Simulation summary

Q: What does transition-state theory on HSE06-D3(BJ)//r2SCAN+rVV10 give for the reaction GeH4(g) + H* → GeH3* + H2(g) (exchange with a surface group; the two bonds swap partners) at a surface Si atom on strained Si(001)-2x1:H (+3.0% in-plane, negative for compression) (2.51 nm² cell) (remark: not checked against measurements; a lower path may exist)?
A: The log10 of the rate in s⁻¹ per unoccupied site for gas-phase reactant at 1 Torr crossing the barrier at 400 °C is -13.1, the log10 of the rate in s⁻¹ per unoccupied site for gas-phase reactant at 1 Torr crossing the barrier at 600 °C is -9.1, the log10 of the rate in s⁻¹ per unoccupied site for gas-phase reactant at 1 Torr crossing the barrier at 800 °C is -6.6, the log10 of the rate in s⁻¹ per unoccupied site for gas-phase reactant at 1 Torr crossing the barrier at 1000 °C is -4.8, the log10 of the rate constant in s⁻¹ from the adsorbed state at 400 °C is -6.1 and the log10 of the rate constant in s⁻¹ from the adsorbed state at 600 °C is -1.8.